Calculated properties

PBEsol+D3 run on Sr2CaO2ClBr (I4mm) (remark: doubtful) finished: directionally averaged hole effective mass (harmonic mean) = 0.945 m₀